Computed values

Q: What does TASK on r²SCAN+rVV10 geometries give for γ-InSe (R3m) with As on 2% of the Se sites (3.4×10²⁰ cm⁻³) (bulk layered crystal, periodic array of neutral dopants, site beside 3 In (in its layer's lower half, along z), at the undoped r2SCAN+rVV10 lattice, site symmetry 3m, no spin-orbit coupling) (remark: the same calculation in HSE06 missed its lab check; another form is close in energy, and other methods may prefer it; the mass is rough, as the band is strongly mixed)?
A: The hole optical mass is 0.546 mₑ and the unscreened plasma frequency is 0.926 eV.